1. Ga3B15P17O (P31m, trigonal): BEEF-vdW electronic density of states near the Fermi level (within about 0.4 eV) 0.069 states/eV per atom
2. WSTe (F-43m), Cl substituting for S, 1 in 16: HSE06 (remark: doubtful: the cells may differ in a second way, such as a distortion that only some of them made, so their differences needn't come from the stated change) substitution energy 0.21 eV